Within rev-vdW-DF2, the reaction Ru(PhEt)(chd)* → Ru(cyclo[CH2CHCHCHCHCH])(PhEt)* + H* on Ru(10-15) precovered with 5.9 CO per nm² (1.69 nm² cell, PhEt: ethylbenzene, chd: 1,3-cyclohexadiene) (remark: this method missed its lab check on clean surfaces' barriers; a bond is so stretched that an adsorbate may be little more than its pieces; an adsorbate's ring lies on the surface, and has nearly left its metal) is found to have an Ea from the adsorbed reactant of 0.43 eV.

Within PBEsol on r²SCAN+rVV10 geometries, an unsupported 6-cation-layer (010) slab cleaved from ferroelectric o-ZrO2 (Pca21) (Ps ∥ c, clean 2×1 surface supercell, 1 Sr_Zr and 1 V_O per 54 Å² cell, placed in the central layers) (remark: not checked against measurements; includes a rearrangement of a face) is found to have a dopant solution energy (rocksalt SrO consumed, monoclinic ZrO2 formed) of -0.316 eV per Sr and a magnitude of the doping-induced change in the vacuum-level step of 1.07 eV.

Y/W co-substituted Pca2₁ HfO2 (Y on 12.5% of cation sites, W on 6.25% of cation sites) (fully relaxed, one Hf26Y4W2O64 special quasirandom structure (SQS), single-domain, x_1 along the long axis and x_3 along P, with P referenced to fluorite) was studied in PBEsol (remark: not checked against measurements), where its stiffness coefficient C44 equals 83 GPa, its stiffness coefficient C55 equals 76 GPa and its stiffness coefficient C66 equals 112 GPa.

the reaction CH3C(O)CC(CH3)O* → CH3CCC(CH3)O* + O* on Co/Si-terminated CoSi2(110) was studied in harmonic transition-state theory on optB88-vdW//rev-vdW-DF2 (remark: the same calculation in rev-vdW-DF2 missed its lab check on barriers), where its log10 of the site-normalized backward rate constant in s⁻¹ at unit coverages, 300 °C equals -2.2.

Within ωB97X-D3(BJ), the transition state of the gas-phase protolysis W(OH)2Cl4 + H2O → W(OH)3Cl3 + HCl (singlet path) is found to have a r(H–Cl) for the bond being formed of 1.41 angstrom and a BO_Mayer(H–Cl) of the forming bond of 0.69.

a Si dangling bond backed by three O close to the nitrided-SiO2/Si0.75Ge0.25(110) interface, with Si0.75Ge0.25(110) strained to match Si (6.1 Å into the amorphous SiO2 from interface 1, total charge 0, reaction: Si• + HF → Si-F + H) was studied in HSE06 (remark: one path at one site in one model; the released atom ends up bonded, not free; the reactants have a lower arrangement; not checked against measurements), where its forward activation energy equals 0.93 eV and its energy of the final state relative to the initial state equals -1.68 eV.

An Er_Mg center in Mg1 Se2 Zn1 [P-4m2, tetragonal] (alloy with an ordered atomic arrangement) was studied in HSE06, where its nearest-neighbor Er-Se distance (charge state +1) equals 2.66 angstrom and its off-center distance of the Er dopant, charge state +1 equals 0.01 angstrom.

a bilayer of ZrSSe (Se-Zr-S from the bottom) on PtSe2 in AbC AbC stacking (sites lettered from the bottom, anions in capitals, strained to a common lattice) was studied in optB86b-vdW (remark: not checked against measurements), where its vacuum-aligned VBM (upper-side vacuum) equals -5.644 eV and its conduction band minimum relative to the top vacuum level equals -5.335 eV.

Within r²SCAN-D4/SMD//B3LYP-D4, the cleavage of the Ge–Ge bond in the Ge cluster model GeH2(GeH3)-GeH3 by aqueous OH⁻ (2 extra explicit H2O, [etchant] = 1 M, direct route, no adduct) (remark: this method missed its lab check; the change with temperature is unreliable; ωB97M-V's barriers for Ge and SiGe are far above those from measured etch rates) is found to have a log10(k_Eyring/s⁻¹) per bond at 80 °C with 1 mol/L etchant of -0.7.

The band of the symmetric Zn-O stretch of O bonded to Al and three Zn (mixed with the motion of the slab's own bonds; one mode per cell) at the reacting site before the step AlMe2* → AlMe* + Me* (earlier: AlMe3 monomer dissociates at its bond to Me) on bare a-InGaZnO4 (amorphous InGaZnO4) surface (1.2 nm² supercell) was studied in r²SCAN+rVV10 (remark: one small patch, and a learned potential made the glass), where its average bond length for the stretching mode equals 1.980 angstrom and its longitudinal interatomic force constant (Cartesian IFC) of the bond equals 6.8 eV/Å².

Within r²SCAN on HSE06 geometries, Te_Si-Se_Si in Si-I (charge +1, spin 1/2, about C3v symmetry, nucleus: Si with 4 Si at 2.34 to 2.36 Å, 5.79 Å from the atom with the most spin, mean of 3 alike) (remark: probably depends on the cell's size; sensitive to the k-mesh; the isotropic part lacks core polarization) is found to have an isotropic part of the ²⁹Si hyperfine tensor of -15.0 MHz and a b(²⁹Si) (A∥ = a + 2b) of -0.47 MHz.

the reaction AlCpI2* → AlCpI* + I* on Al/Rh-terminated RhAl(110) was studied in harmonic transition-state theory on rev-vdW-DF2 (remark: this method missed its lab check on barriers; an adsorbate's ring lies on the surface, and has nearly left its metal), where its lg(k_fwd/s⁻¹) at 200 °C equals 11.3, its lg(k_fwd/s⁻¹) at 300 °C equals 11.5, its lg(k_fwd/s⁻¹) at 400 °C equals 11.7 and its log10 of the site-normalized backward rate constant in s⁻¹ at unit coverages, 300 °C equals 6.8.

Within r²SCAN with a full core hole, an O atom (neighbours Zn at 1.90 Å (which has 4 O), In at 2.08 Å (5 O), In at 2.15 Å (6 O), In at 2.28 Å (6 O)) in amorphous In-Ga-Zn oxide (In:Ga:Zn = 2:1:3) (defect-free, quenched sample 3, 1 eV broadening, energy scale calibrated to ZnO's measured peak) (remark: such values missed their lab check; a learned potential made the glass) is found to have an O K-edge XAS peak position (5th of 5 peaks) of 546.1 eV.

The reaction O-SiH2(NHtBu)* + MeOH → O-SiH2(OMe)* + tBuNH2 (co-reactant's ligand exchange; following O-H* + SiH2(NHtBu)2 → O-SiH2(NHtBu)* + tBuNH2; the grafted Si is bonded to one O of the surface) on α-cristobalite SiO2(101) with 4.9 single silanols per nm² (1.63 nm² cell) was studied in r²SCAN+rVV10, where its calculated pre-reaction bandgap of the thin slab with surface states included equals 5.27 eV and its calculated HOMO–LUMO gap of the thin slab after reaction (including surface states, any gaseous by-product removed) equals 6.65 eV.

Within ωB97M-V//ωB97X-D3(BJ), the gas-phase dissociative ionization e⁻ + NbF4(NEtMe) → NbF4 + NEtMe⁺ (rearranged) + 2 e⁻ (remark: not checked against measurements) is found to have a thermochemical onset at 0 K of 8.17 eV.

A Be_V center in N1 V1 [P-6m2, hexagonal] (Δμi ≤ 0 and vacancy E_f ≥ 0 as the only bounds on the rich limits, no limits from other compounds) was studied in RPBE on r²SCAN geometries (remark: not checked against measurements; a structure wasn't relaxed in its final electronic state), where its Be impurity formation energy in the V-rich limit, referenced to bulk Be equals 3.24 eV and its Be impurity formation energy in the N-rich limit, referenced to bulk Be equals 1.30 eV.